DFT results

Q: What does HSE06 on r2SCAN geometries give for an O atom (bonded to 1 Ga and 2 Zn; to 1 In, 1 Ga and 2 Zn without the defect; 3.56 Å from the defect) at interstitial H (charge -1; as a hydroxyl; nearest metals In at 2.5 Å, In at 2.5 Å, In at 2.7 Å, Zn at 2.8 Å and Zn at 2.8 Å) in amorphous phase of InGaZnO4 (3 K/ps quench) (remark: such values missed their lab check; a learned potential made the glass; it may ionize in a larger cell; metals trap two of the electrons, and in HSE06 such forms are almost never as stable as charge +1; includes a lasting rearrangement of the glass)?
A: The ¹⁷O NMR quadrupolar coupling parameter C_Q is -6.19 MHz.